Crystal  System  Theory  Remark  Result
α-cristobalite SiO₂(101) surface with a coverage of 4.9 F/nm²  etch step (*O)SiF3 + CF4(g) → *OCF3 + SiF4(g) (CF4 breaking the last Si-O back bond; once the site has reacted with 2 HF), 1.63 nm² cell  r2SCAN+rVV10  this method missed its lab check on barriers  reaction barrier measured from the adsorbed initial state 3.44 eV; TS energy relative to isolated reactants 3.20 eV; Ea,rev (from adsorbed products) 3.51 eV; overall energy barrier (largest increase from any state to a subsequent one, including desorption) 3.44 eV
an O vacancy with added N near the interface of amorphous HfO2 on amorphous InGaZn4O7  0.9 Å into the amorphous InGaZn4O7 from interface 2  TASK  one site in one model; a metastable level in HSE06; includes a wider rearrangement of the stack; the same calculation in HSE06 missed its lab check  Et − Ev (+3/+2), a-InGaZn₄O₇ 1.12 eV; Et − Ev (+1/0), a-InGaZn₄O₇ 1.00 eV
In-Ga-Zn oxide (amorphous, 1:3:2 metal atomic ratio)  O atom (bonded to 2 Ga and 2 Zn; 2.48 Å from the defect) (the higher in coupling of 2 such) at an O vacancy holding two H (charge 0; as two H on metals; the missing O was bonded to 1 Ga and 3 Zn; nearest metals Ga at 1.8 Å, Zn at 2.0 Å, Zn at 2.2 Å, Zn at 2.2 Å and Ga at 3.0 Å)  LAK on r2SCAN geometries  such values missed their lab check; a learned potential made the glass; the sign means little, as η is near 1  C_Q(¹⁷O) 2.75 MHz
Hacac adsorbed on Al/Ir-terminated IrAl(110)  Hacac: acetylacetone (enol)  rev-vdW-DF2  this method missed its lab check  Ead (negative = bound) -1.51 eV; E_f [CH₄(g)/H₂O(g)/H₂(g) reference] 3.78 eV